Compound, Space group, Method, Thin-film extinction coefficient (k) at λ = 193 nm, Film refractive index at 193 nm, Thickness for OD 3 at 193 nm [nm]
cubic Ba2GdReO6, No. 225, "r2SCAN, with independent particles", 0.39, 2.45, 267
stannite-type Cu2CdSnTe4, -, "r2SCAN+rVV10 with the gap of HSE06, with independent particles", 2.22, 1.93, 48